First-principles data

At the r²SCAN level, NiAs-type titanium monoselenide shows a largest atom-resolved magnetic moment of 1.02 μ_B, a μ_0M_s of 0.00 T, an abs(P(E_F)) of 0.00 % and an energetic preference for ferromagnetism over the lowest-lying alternative ordering of -56.8 meV per magnetic atom.

At the r²SCAN level, the (5 3 -1) surface of chromium vanadium oxide (CrV₂O₇) (C2/c, No. 15) shows a valence band maximum below the vacuum level of 7.5 eV.

At the r2SCAN+rVV10 level, iridium tungsten selenide (IrWSe₅) (P-1, No. 2) shows a ΔH_f of -0.4 eV per atom.

According to r²SCAN, Co4Rh4IrBe3 (P4/mmm) has a mean atomic volume of 11 Å³ per atom.

According to r²SCAN, calcium scandium aluminum antimonide (Ca₃ScAlSb₄) (P-4m2, No. 115) has a mean atomic volume of 35 Å³ per atom.

At the HSE06+D3 level, titanium tungsten oxide (TiW₂O₇) (C2/c, No. 15) shows a ΔH_f of -2.3 eV per atom.

At the r²SCAN level, Nb2Se3 (P21/m) shows a crystal density of 6.80 g cm⁻³, a decomposition energy ΔE_d (compound minus competing phases) of 38 meV per atom, an energy of cohesion of 5.09 eV per atom and an electronic density of states at the Fermi level N(E_F) of 0.40 per eV per atom. As measured, Nb2Se3 (P21/m) has a density of 7.012 g/cm³ (Mo2S3 type, X-ray density, X-ray diffraction).

At the r²SCAN level, Ag2CuSO3F4 (P1) shows a ΔH_f of -1.4 eV per atom.

At the HSE level, cobalt aluminum titanium oxide (Co₃AlTiO₈) (R-3m, No. 166) shows a HSE06 Young's modulus of 294 GPa, a shear modulus calculated with the HSE06 hybrid functional of 119 GPa, a K_HSE06 of 187 GPa and a specific modulus of elasticity of 56.6 GPa cm³/g.

At the r²SCAN level, PuNi3-type ThFe3 (R-3m) shows a crystal density of 10.13 g cm⁻³, a decomposition energy ΔE_d (compound minus competing phases) of 54 meV per atom, an energy of cohesion of 4.93 eV per atom and an electronic density of states at the Fermi level N(E_F) of 0.91 per eV per atom.

At the r2SCAN+rVV10 level, Sn2Nb2O5 (P21/c) shows a crystal density of 6.06 g cm⁻³, a decomposition energy ΔE_d (compound minus competing phases) of 71 meV per atom, an energy of cohesion of 6.07 eV per atom and an electronic density of states at the Fermi level N(E_F) of 0.11 per eV per atom.

According to r2SCAN+rVV10, CuRuS3 (R-3c) has a ΔH_f of -0.3 eV per atom.